DFT results

When HfAsN₃ (Pmn2₁, No. 31) is calculated with DFT (r2SCAN), the net spin moment is 0.0 μ_B/atom.

We ran DFT (r2SCAN) on NiAl₂ZrN₄ (R3m, No. 160) and found that its formation enthalpy is -1.2 eV/atom.

When Mn₃BC (Cmcm, No. 63) is calculated with DFT (r2SCAN), the mean atomic volume is 10 Å^3/atom.

When BaAgCuSiSe₄ (I4̄, No. 82) is calculated with an optimally tuned hybrid (PBE-based, with a spin-orbit correction), the offset of the lowest direct gap above the band gap, calculated with the optimally tuned hybrid is 0.39 eV.